First-principles data

r²SCAN+SOC run on orthorhombic zirconium titanium platinum silicide ZrTiPt2Si2(010) slab (Pmc2_1, #26), thickness t = 22.3 Å finished: WF = 3.85 eV
DFT (PBEsol) run on Cr5Al (P4/mmm), (110) surface, 6.1 Å film (remark: doubtful) finished: WF = 4.87 eV
DFT (r2SCAN) run on trigonal intermetallic SrAu2Ga2Sn(11-20) slab (P-3m1, #164), thickness t = 9.0 Å finished: density of states within about 0.2 eV of the Fermi energy = 0.387 states/eV per atom
MACE-MPA-0 (machine-learned potential) run on Mg4IrPdIn2 (P-6m2) finished: formation enthalpy = -0.37 eV/atom
rVV10 run on In2SiS3 (P-1), sheet, 3 layers (remark: doubtful: the k-points may have missed a band edge, or a crossing of bands) finished: electron effective mass = 0.69 m_0
r²SCAN+D3(BJ) run on monoclinic In2SeS4 (C2/m, #12) finished: crystallographic density Dx = 4.237 g/cm3, mean NN distance = 2.453 Å, unit-cell edge length a = 12.16 Å, unit-cell parameter b = 3.780 Å, c-axis lattice parameter = 8.956 Å, β angle of the conventional unit cell = 123.7 °
TM run on triclinic potassium tin hydride KSnH (P-1, #2), As atom occupying a Sn lattice site (AsSn), site fraction 1/12 (remark: doubtful: it includes the strain energy of another functional's geometry) finished: substitutional energy = 0.28 eV
PET-OMAD-S (machine-learned potential) run on tetragonal Zr6C2N(100) slab (P4_2/mnm, #136), thickness t = 10.8 Å finished: E_surf = 2.18 J/m²